Relaxed structures from a DFT study of Na on Zn's site at the intrinsic stacking fault on (111) in ZnS (F-43m)

They can include metastable forms and reference structures, such as a clean host or a free molecule. Learned potentials proposed many of the starting structures, and made any amorphous part.

A guest at one site (NaS96Zn95, charge -1), relaxed in r2SCAN:
192
Lattice="11.4345 -6.6017 0 0 13.2034 0 0 0 24.9151" pbc="T T T"
Zn 3.814 -0.001 0.032
Zn 1.906 3.303 0.032
Zn -0.001 13.203 0.032
S 5.726 -3.303 2.329
S 9.535 -3.304 2.322
S 7.629 -0.006 2.329
S 5.712 3.298 2.322
S 9.521 3.299 2.328
S 0.003 6.609 2.329
S 3.81 6.609 2.328
S 7.618 6.596 2.329
S 1.906 9.909 2.322
S 3.838 -0.015 2.38
S 1.906 3.331 2.38
S 11.409 6.587 2.38
Zn 7.631 -4.406 3.092
Zn 1.906 -1.095 3.104
Zn 5.737 -1.111 3.123
Zn 9.537 -1.104 3.092
Zn 0.005 2.198 3.104
Zn 3.807 2.198 3.104
Zn 7.616 2.196 3.092
Zn 1.906 5.523 3.123
Zn 5.71 5.497 3.092
Zn 9.51 5.49 3.123
Zn 0 8.811 3.092
Zn 3.812 8.811 3.092
S 7.627 -4.404 5.435
S 11.433 -4.4 5.448
S 9.533 -1.102 5.435
S 3.814 2.202 5.448
S 7.62 2.198 5.435
S 5.714 5.5 5.435
S 0 8.806 5.435
S 3.813 8.806 5.435
S 1.906 12.101 5.448
S 5.728 -1.106 5.459
S 1.906 5.514 5.459
S 9.518 5.495 5.459
Zn 9.529 -5.503 6.215
Zn 3.813 -2.2 6.215
Zn 7.634 -2.207 6.218
Zn 1.906 1.1 6.214
Zn 5.718 1.099 6.215
Zn 9.529 1.1 6.204
Zn 0.002 4.402 6.215
Zn 3.811 4.402 6.215
Zn 7.613 4.395 6.218
Zn 1.906 7.714 6.218
Zn 5.718 7.702 6.204
Zn -0.001 11.004 6.215
S 1.906 1.1 8.55
S 9.529 1.1 8.54
S 5.718 7.702 8.54
S 9.528 -5.501 8.55
S 3.812 -2.201 8.55
S 7.627 -2.203 8.552
S 5.718 1.1 8.55
S 0 4.402 8.55
S 3.812 4.402 8.55
S 7.62 4.399 8.552
S 1.906 7.706 8.552
S 0 11.002 8.55
Zn 5.718 -3.303 9.327
Zn 9.532 -3.302 9.334
Zn 0 0 9.33
Zn 3.812 0 9.33
Zn 7.626 0 9.327
Zn 1.906 3.301 9.33
Zn 5.715 3.3 9.334
Zn 9.529 3.299 9.327
Zn -0.001 6.603 9.327
Zn 3.813 6.603 9.327
Zn 7.621 6.602 9.327
Zn 1.906 9.905 9.334
S 9.528 -3.3 11.667
S 0.001 0 11.663
S 3.812 0 11.663
S 7.625 0.003 11.661
S 11.432 0 11.661
S 1.906 3.301 11.663
S 5.719 3.302 11.667
S 9.531 3.298 11.661
S 3.815 6.602 11.661
S 7.622 6.605 11.661
S 1.906 9.901 11.667
S 5.716 9.9 11.661
Zn 7.618 -2.197 12.446
Zn 7.629 4.404 12.446
Zn 1.906 7.696 12.446
Zn 9.529 -5.503 12.451
Zn 3.813 -2.2 12.451
Zn 1.906 1.1 12.455
Zn 5.718 1.099 12.451
Zn 9.529 1.1 12.459
Zn 0.001 4.402 12.451
Zn 3.811 4.402 12.451
Zn 5.718 7.702 12.459
Zn -0.001 11.003 12.451
S 9.53 -5.499 14.778
S 3.81 -2.2 14.778
S 7.608 -2.192 14.773
S 1.906 1.1 14.782
S 5.716 1.102 14.778
S 9.529 1.1 14.789
S -0.001 4.399 14.778
S 3.813 4.399 14.778
S 7.639 4.41 14.773
S 1.906 7.684 14.773
S 5.718 7.702 14.789
S 0.003 11.003 14.778
Zn 9.514 -3.292 15.547
Zn 5.733 3.31 15.547
Zn 1.906 9.885 15.546
Zn 5.711 -3.298 15.576
Zn 0.001 0 15.576
Zn 3.811 0 15.576
Zn 7.618 0.005 15.576
Zn 1.906 3.3 15.576
Zn 9.536 3.303 15.576
Zn -0.001 6.595 15.576
Zn 3.813 6.595 15.576
Zn 7.629 6.606 15.576
S 9.497 -3.282 17.857
S 0.007 0.004 17.892
S 3.805 0.004 17.892
S 7.613 0.008 17.9
S 11.433 -0.013 17.9
S 1.906 3.293 17.892
S 5.75 3.32 17.857
S 9.542 3.306 17.9
S 3.814 6.588 17.9
S 7.634 6.61 17.9
S 1.906 9.865 17.857
S 5.705 9.908 17.9
Zn 7.617 -4.39 18.684
Zn 11.4 -4.381 18.668
Zn 5.702 -1.091 18.692
Zn 9.517 -1.101 18.684
Zn 3.847 2.221 18.668
Zn 7.63 2.212 18.684
Zn 1.906 5.484 18.692
Zn 5.73 5.501 18.684
Zn 9.545 5.51 18.692
Zn 0.007 8.792 18.684
Zn 3.805 8.792 18.684
Zn 1.906 12.063 18.668
S 11.263 -4.302 20.937
S 3.984 2.3 20.936
S 1.906 11.905 20.936
S 5.709 -1.095 21.02
S 9.497 -1.073 21.011
S 7.663 2.215 21.011
S 11.428 2.159 21.011
S 1.906 5.491 21.02
S 5.75 5.528 21.011
S 9.538 5.507 21.02
S 3.819 8.761 21.011
S 7.584 8.817 21.011
Zn 9.504 -5.477 21.774
Zn 7.611 -2.193 21.786
Zn 11.402 -2.191 21.774
Na 1.907 1.1 21.817
Zn 5.743 1.124 21.774
Zn 9.529 1.1 21.798
Zn 3.845 4.411 21.774
Zn 7.636 4.408 21.786
Zn 1.906 7.688 21.786
Zn 5.718 7.702 21.798
Zn 0.009 10.97 21.774
Zn 3.804 10.97 21.774
S 3.819 -2.197 24.127
S 7.628 -2.203 24.129
S 5.718 1.093 24.127
S 9.529 1.1 24.137
S 0.007 4.406 24.127
S 3.806 4.406 24.127
S 7.619 4.399 24.129
S 11.428 4.405 24.127
S 1.906 7.707 24.129
S 5.718 7.702 24.137
S 9.529 7.694 24.127
S 1.906 1.1 24.374
Zn 5.716 -3.297 24.898
Zn 9.541 -3.308 24.888
Zn 7.619 -0.001 24.898
Zn 5.706 3.294 24.888
Zn 9.531 3.305 24.898
Zn 0.004 6.598 24.898
Zn 3.809 6.598 24.898
Zn 7.628 6.601 24.898
Zn 1.906 9.916 24.888

A guest at one site (NaS96Zn95, charge -1), relaxed in r2SCAN:
192
Lattice="11.4345 -6.6017 0 0 13.2034 0 0 0 24.9151" pbc="T T T"
Na 0 0.001 0.014
S 5.722 -3.303 2.326
S 9.535 -3.296 2.324
S 3.812 -0.007 2.324
S 7.623 0.001 2.334
S 1.899 3.306 2.324
S 5.713 3.299 2.326
S 9.522 3.305 2.324
S 0 6.608 2.326
S 3.811 6.602 2.334
S 7.622 6.595 2.324
S 1.913 9.907 2.324
S 0 0.001 2.571
Zn 7.635 -4.407 3.086
Zn 1.907 -1.1 3.144
Zn 5.713 -1.1 3.095
Zn 9.532 -1.103 3.095
Zn 0 2.203 3.144
Zn 3.8 2.194 3.086
Zn 7.624 2.206 3.095
Zn 1.903 5.499 3.095
Zn 5.722 5.501 3.095
Zn 9.527 5.501 3.144
Zn 0 8.817 3.086
Zn 3.81 8.807 3.095
S 7.628 -4.404 5.435
S 5.723 -1.105 5.441
S 9.531 -1.092 5.441
S 3.806 2.198 5.435
S 7.615 2.199 5.441
S 1.903 5.51 5.441
S 5.712 5.496 5.441
S 0 8.809 5.435
S 3.819 8.801 5.441
S 1.932 -1.115 5.492
S 0 2.231 5.492
S 9.503 5.487 5.492
Zn 9.533 -5.503 6.216
Zn 3.831 -2.211 6.235
Zn 7.63 -2.203 6.205
Zn 1.901 1.098 6.216
Zn 5.71 1.096 6.205
Zn 9.528 1.109 6.205
Zn 0 4.424 6.235
Zn 3.804 4.398 6.205
Zn 7.604 4.391 6.235
Zn 1.906 7.711 6.205
Zn 5.724 7.698 6.205
Zn 0 11.009 6.216
S 7.626 -2.201 8.547
S 5.715 1.099 8.547
S 9.528 1.104 8.547
S 3.808 4.401 8.547
S 1.907 7.706 8.547
S 5.719 7.7 8.547
S 9.527 -5.5 8.56
S 3.822 -2.206 8.57
S 1.907 1.102 8.56
S 0 4.414 8.57
S 7.612 4.396 8.57
S 0 11.002 8.56
Zn 5.728 -3.306 9.335
Zn 9.53 -3.299 9.331
Zn 0 0.001 9.33
Zn 3.812 0 9.331
Zn 7.623 0.001 9.324
Zn 1.905 3.303 9.331
Zn 5.707 3.296 9.335
Zn 9.527 3.302 9.331
Zn 0 6.615 9.335
Zn 3.811 6.603 9.324
Zn 7.623 6.601 9.331
Zn 1.907 9.904 9.331
S 5.721 -3.302 11.673
S 9.528 -3.3 11.67
S 0 0.001 11.67
S 3.812 0.001 11.67
S 7.623 0.001 11.665
S 1.907 3.302 11.67
S 5.713 3.299 11.673
S 9.529 3.3 11.67
S 0 6.607 11.673
S 3.811 6.603 11.665
S 7.622 6.603 11.67
S 1.906 9.902 11.67
Zn 3.812 -2.2 12.447
Zn 0 4.403 12.447
Zn 7.622 4.401 12.447
Zn 9.529 -5.501 12.452
Zn 7.624 -2.198 12.455
Zn 1.906 1.101 12.452
Zn 5.718 1.099 12.455
Zn 9.526 1.101 12.455
Zn 3.81 4.404 12.455
Zn 1.908 7.703 12.455
Zn 5.716 7.701 12.455
Zn 0 11.004 12.452
S 9.529 -5.501 14.785
S 3.808 -2.198 14.779
S 7.622 -2.198 14.788
S 1.906 1.101 14.785
S 5.719 1.101 14.788
S 9.528 1.099 14.788
S 0 4.398 14.779
S 3.812 4.404 14.788
S 7.626 4.404 14.779
S 1.907 7.701 14.788
S 5.715 7.703 14.788
S 0 11.004 14.785
Zn 5.711 -3.297 15.563
Zn 9.529 -3.3 15.567
Zn 0 0.001 15.571
Zn 3.811 0 15.567
Zn 7.623 0.001 15.578
Zn 1.905 3.302 15.567
Zn 5.723 3.305 15.563
Zn 9.528 3.302 15.567
Zn 0 6.596 15.563
Zn 3.811 6.602 15.578
Zn 7.623 6.602 15.567
Zn 1.906 9.904 15.567
S 5.702 -3.291 17.886
S 9.528 -3.302 17.891
S 0 0.001 17.894
S 3.81 0.003 17.891
S 7.623 0.001 17.905
S 1.907 3.299 17.891
S 5.733 3.311 17.886
S 9.531 3.302 17.891
S 0 6.585 17.886
S 3.811 6.602 17.905
S 7.624 6.604 17.891
S 1.903 9.904 17.891
Zn 7.608 -4.392 18.658
Zn 1.905 -1.099 18.687
Zn 5.711 -1.095 18.688
Zn 9.528 -1.107 18.688
Zn 0 2.2 18.687
Zn 3.826 2.21 18.658
Zn 7.63 2.204 18.688
Zn 1.907 5.495 18.688
Zn 5.723 5.507 18.688
Zn 9.529 5.503 18.687
Zn 0 8.786 18.658
Zn 3.805 8.806 18.688
S 7.591 -4.382 20.969
S 1.899 -1.095 21.004
S 5.706 -1.091 21.013
S 9.527 -1.113 21.013
S 0 2.193 21.004
S 3.844 2.22 20.969
S 7.636 2.207 21.013
S 1.908 5.489 21.013
S 5.728 5.511 21.013
S 9.536 5.506 21.004
S 0 8.766 20.969
S 3.799 8.808 21.013
Zn 9.494 -5.481 21.78
Zn 3.796 -2.191 21.805
Zn 7.61 -2.2 21.796
Zn 1.94 1.121 21.78
Zn 5.723 1.112 21.796
Zn 9.535 1.09 21.796
Zn 0 4.384 21.805
Zn 3.824 4.402 21.796
Zn 7.639 4.411 21.805
Zn 1.899 7.692 21.796
Zn 5.711 7.714 21.796
Zn 0 10.964 21.78
S 9.357 -5.402 24.049
S 2.078 1.2 24.049
S 0 10.805 24.049
S 3.802 -2.195 24.133
S 7.591 -2.173 24.124
S 5.757 1.115 24.124
S 9.521 1.06 24.124
S 0 4.391 24.133
S 3.844 4.429 24.124
S 7.632 4.407 24.133
S 1.913 7.662 24.124
S 5.678 7.717 24.124
Zn 5.705 -3.293 24.898
Zn 9.496 -3.291 24.886
Zn 3.836 0.025 24.886
Zn 7.623 0.001 24.91
Zn 1.939 3.311 24.886
Zn 5.73 3.309 24.898
Zn 9.537 3.268 24.886
Zn 0 6.588 24.898
Zn 3.811 6.602 24.91
Zn 7.598 6.626 24.886
Zn 1.897 9.87 24.887
